r²SCAN predicts that Ti2VZnN (space group P4/mmm) has a solar absorptance of an opaque sample of 45 %, a visible transmittance T_vis at a film thickness of 10 nm of 17 %, a width of the photon-energy range with hyperbolic dispersion of 0.00 eV and an avg. Im ε_inter for λ from 800 to 2500 nm of 28. r²SCAN gives CrMnGaC (space group R3m) a volume-normalised absorption cross-section of a small spherical particle in water over 400–700 nm of 12 μm²/μm³ and a volume-normalised absorption cross-section of a small spherical particle in water over 700–1350 nm of 3.7 μm²/μm³. r2SCAN+rVV10 shifted to the HSE06 gap gives BaCuTaSe4 (space group P2_1/m) a theoretical onset–gap separation (E_onset − E_gap) of 0.52 eV, an optical absorption edge at 10 μm⁻¹ (direct transitions only) of 2.76 eV, a direct absorption coefficient at 589 nm of 0.15 per μm and an ideal solar cell efficiency η (thickness L = 0.5 μm, direct absorption) of 14.1 %. GW (G₀W₀@r2SCAN) predicts that Ba2LaSbO6 (space group R-3) has a theoretical band-gap energy of 6.40 eV.